Simulation summary

r2SCAN+rVV10 run on La2O3–ZrO2–TiO2 glass (25 mol% La2O3, 38.7 mol% ZrO2, 36.2 mol% TiO2) (remark: a learned potential made the glass; this method failed its lab check; its conductivities tend to be low) finished: Allen-Feldman thermal conductivity (600 K) = 0.982 W/(m K)